Formula; Symmetry; Theory; Result
Nb5Ge; Cmmm; OFR2; mean density of states in a window of roughly ±0.4 eV centred on EF 0.860 states/eV per atom
MgYSn2; P4/mmm; r²SCAN; lowest optical phonon frequency at Γ (imaginary shown as negative) 82.86 1/cm